- sulfur vacancy with an added fluorine atom near the interface of amorphous HfO<sub>2</sub> deposited on monolayer WS<sub>2</sub>, 1.5 Å into the monolayer WS2 from interface 1: HSE06+D3(BJ) (remark: one site in one model; includes a wider rearrangement of the stack; its depth differs with its charge; not checked against measurements) binding energy (positive if bound) relative to interstitial F 0.9 Å into the amorphous HfO2 (Fermi level at the CBM of monolayer WS2) -1.15 eV